Calculated properties

An O atom (bonded to 2 In and 1 Zn; to 3 In and 1 Zn without the defect; 2.89 Å from the defect) at an O vacancy holding two H (charge 0; as two H on metals; the missing O was bonded to 2 In and 1 Zn; nearest metals Zn at 2.0 Å, In at 2.2 Å, In at 2.5 Å, Zn at 2.7 Å and In at 3.5 Å) in a-InZnO (In:Zn = 5:1) was studied in LAK on r2SCAN geometries (remark: such values missed their lab check; a learned potential made the glass; includes a lasting rearrangement of the glass), where its NQCC C_Q for ¹⁷O equals 3.53 MHz.
I transfer to the surface (SiH2I2* → SiH2I* + I*) on the Si-terminated NiSi2(111) slab with a preadsorbed Ni layer of 15.6 atoms nm⁻² (lateral cell area: 1.15 nm²) was studied in harmonic transition-state theory on optB88-vdW//rev-vdW-DF2 (remark: the same calculation in rev-vdW-DF2 missed its lab check on clean surfaces' barriers), where its log10 of the reverse rate coefficient in s⁻¹ per surface site at 300 °C, for unit coverages of the reacting species equals 6.6 and its log10 of the reaction probability per incident gas molecule at 300 °C equals 0.0.
Mo on W's site next to a vacancy of S in 2H-WS2 in P63/mmc (2H polytype, at the measured lattice, charge 0, atom: Mo with 5 S at 2.37 to 2.40 Å and 2 W at 3.03 Å, part of the defect) was studied in HSE06 ΔSCF on r2SCAN geometries (remark: such values missed their lab check, which had only other elements), where its Mo 3d XPS chemical shift vs. Mo on the W site (q = 0) equals -0.07 eV.
C on O's site in HfO2 in Pca21 (on the O site with 4 Hf neighbours at a mean 2.18 Å, net spin 1 μB at charge +5 and 0 μB at charge +4) was studied in r2SCAN + one-dimensional multiphonon theory with HSE06 coupling (remark: it has rearranged away from the named sites; one charge is never the lowest (negative U); an unsure charge correction; a lower structure may be missing; the repulsion is overstated; such values missed their lab check badly, and real capture can be far faster), where its hole-capture cross section of the +4 charge state at 300 K, direct multiphonon process equals 2.6e-22 cm².
The In_{Ga}-Cd_{Ga} associate in Ga1 N1 (charge 0, spin 1/2, about Cs symmetry, nucleus: Ga with 4 N at 1.93 to 1.95 Å, 1.95 Å from the atom with the most spin, mean of 2 alike) was studied in DD-PBE0 on HSE06 geometries, where its CQ(⁶⁹Ga) equals 13.1 MHz and its atomic spin population (Voronoi partitioning) equals -0.004 electrons.
Al-site Bi in corundum (Al2O3) (net magnetization 0 μB (q = 0), 1 μB (q = -1)) was studied in HSE06 (remark: such values missed their lab check), where its Franck–Condon shift dFC in charge state 0, from the geometry of charge state -1 equals 1.54 eV, its Huang–Rhys factor S for relaxation in charge state 0 from the geometry of charge state -1 equals 43, its ħΩ (charge 0, 0/-1 configuration coordinate) equals 29 meV, its Franck–Condon shift dFC in charge state -1, from the geometry of charge state 0 equals 1.55 eV, its Huang–Rhys factor S for relaxation in charge state -1 from the geometry of charge state 0 equals 48 and its ħΩ (charge -1, 0/-1 configuration coordinate) equals 26 meV.
a single Ni adatom on Cu(111) under 1.5% of biaxial compression was studied in PBEsol (remark: not checked against measurements; functionals disagree on its spin), where its lowest hopping diffusion barrier equals 0.043 eV.
Within optB88-vdW//rev-vdW-DF2, the Langmuir–Hinshelwood step CH* + O* → C* + OH* on Rh(100) (remark: not checked against measurements) is found to have an energy change of the surface reaction, each species adsorbed on its own of -0.20 eV.